1. Ti3PdO (I4/mcm): r2SCAN shear modulus of elasticity 58 GPa, Young's modulus E 156 GPa
2. Ba7Ir6O19 (C2/m): HSE06 calculated band gap 1.09 eV
3. La6Ga11TaO28 (C2): r2SCAN shear modulus of elasticity 43 GPa, Young's modulus E 116 GPa
4. Hf2Ta2C3 (C2/m), (101) surface: r2SCAN electron work function 3.80 eV
5. Sc3Mg2Tc (P-3m1), (10-12) surface: r2SCAN+rVV10 surface energy σ 1.39 J/m^2
6. Ti6C5 (C2/m), dilute Hf solute: r2SCAN solution energy of Hf on the Ti site -0.82 eV, Ti-site substitutional solution enthalpy of Hf at solute saturation 0.31 eV, volume change per Hf atom substituting for Ti 4.7 Å^3
7. TiW8 (I4/mmm), (110) surface, sites: 2: RPA, on RPBE's structures adsorption energy of CO in the random phase approximation -2.45 eV
8. HfZrN (Pmn21): r2SCAN average volume per atom 15.7 Å³ per atom
9. CdInAsTe (R3m), (11-20) surface: r2SCAN ionization energy 5.30 eV
10. BeSnAsP (Cc): r2SCAN+rVV10 theoretical density 4.65 g cm⁻³, signed distance to the hull of all other phases (positive above) 2 meV atom⁻¹, cohesive energy Ec 3.76 eV/atom
11. Tl24Hg7SnBr40 (I-4m2): HSEsol calculated band gap with SOC 2.22 eV, theoretical density 6.97 g cm⁻³, signed distance to the hull of all other phases (positive above) 29 meV atom⁻¹
12. La12Y11AlO24(O2)12 (Cm): r2SCAN theoretical density 5.66 g cm⁻³, signed distance to the hull of all other phases (positive above) 69 meV atom⁻¹, cohesive energy Ec 6.33 eV/atom
13. Gd2S3-type Y2O3 (Pnma), interstitial Fe: the study of a defect (r2SCAN, against HSE06's band edges) ΔHf of the defect at EF = E_VBM + Eg/2 in its most favorable growth limit 2.00 eV, midgap interstitial formation energy E_form relative to the elemental phase 2.00 eV
14. stibnite (antimony(III) sulfide): r2SCAN r2SCAN high-frequency relative permittivity 11.14 [lab value: electronic permittivity = 7.2 (orthorhombic, in the basal plane)]
15. inverse trirutile Cr2WO6, (001) surface, on: cation: r2SCAN Ead of H2O on a metal(loid) cation -1.42 eV, Ead of NH3 on a metal(loid) cation -1.41 eV, H2O adsorption energy minus NH3 adsorption energy on a metal/metalloid cation -0.01 eV
16. Rb3TcN3 (P21/c): r2SCAN theoretical density 4.32 g cm⁻³, signed distance to the hull of all other phases (positive above) -38 meV atom⁻¹, cohesive energy Ec 3.61 eV/atom
17. h-boron nitride (P63/mmc), Co at the B position (Co_B): the study of a defect (r2SCAN+rVV10, against HSE06's band edges) ΔHf of the defect at EF = E_VBM + Eg/2 in its most favorable growth limit 4.78 eV
18. MnSn4Se5 (I4): r2SCAN theoretical density 5.76 g cm⁻³, signed distance to the hull of all other phases (positive above) 65 meV atom⁻¹, cohesive energy Ec 3.38 eV/atom
19. LuRh (Pm-3m), (221) surface: r2SCAN surface energy σ 1.78 J/m^2
20. Mg4VO5 (R-3m), (10-17) surface: r2SCAN+rVV10 surface energy σ 1.57 J/m^2
21. Ca6TiO8 (Fm-3m): r2SCANh magnetic moment per atom 0.00 Bohr magnetons per atom
22. La3Zn11 (Immm), (011) surface: r2SCAN+rVV10 (remark: perhaps lowered by a distortion) surface energy σ 1.27 J/m^2
23. ordered GeTe0.75S0.25 (P2/c): r2SCANh calculated band gap 0.74 eV
24. chalcopyrite zinc tin diphosphide, (102) surface: r2SCAN+rVV10 surface energy σ 1.01 J/m^2